crystal, symmetry, case, method, remark, result
Fe2SbAsS2, Pc, "(010) surface, 11.6 Å film", PBE, doubtful, mean distance to the nearest neighbour 2.260 Å; distance between the film's outermost nuclei 10.60 Å; shortest distance between two atoms 2.110 Å
RuIr (110), "P4/mmm, tetragonal", 3.8 Å slab, PBE, -, mean distance to the nearest neighbour 2.566 Å; distance between the film's outermost nuclei 1.709 Å; shortest distance between two atoms 2.564 Å
CoSn2 (101), "I4/mcm, tetragonal", 6.1 Å slab, PBEsol, -, mean distance to the nearest neighbour 2.572 Å; distance between the film's outermost nuclei 4.708 Å; shortest distance between two atoms 2.526 Å
Ta2O5, -, "(010) film, ≈13 Å thick, O → S substitution at the outermost O sites", PBEsol, -, mean distance to the nearest neighbour 2.026 Å; height between the outermost atoms 12.94 Å; distance from a replaced site to the nearest atom of the rest of the film 2.234 Å
Sc2CuGeN4 (11-20), "P-6m2, hexagonal", 8.5 Å slab, PBEsol, -, mean distance to the nearest neighbour 1.916 Å; distance between the film's outermost nuclei 7.695 Å; shortest distance between two atoms 1.752 Å
SnO2, -, "(110) film, ≈7 Å thick, Sn → Hf substitution at the outermost Sn sites", PBE, -, mean distance to the nearest neighbour 1.996 Å; height between the outermost atoms 5.973 Å; distance from a replaced site to the nearest atom of the rest of the film 1.940 Å
In2AlPAs2 (11-20), "P3m1, trigonal", 6.3 Å slab, PBE, -, mean distance to the nearest neighbour 2.516 Å; distance between the film's outermost nuclei 4.902 Å; shortest distance between two atoms 2.450 Å
Li4Cl3Br, R-3m, "(11-20) surface, 9.3 Å film", PBE, -, mean distance to the nearest neighbour 2.469 Å; distance between the film's outermost nuclei 7.994 Å; shortest distance between two atoms 2.367 Å